Computed values

Crystal; Symmetry; Theory; Remark; Energy of mixing ΔE_mix (reference states: PbI2 and CaI2, both in space group P-3m1) [meV atom⁻¹]
CaPbI4; P2/m; LDA; doubtful: it includes the strain energy of another functional's geometry; -0.180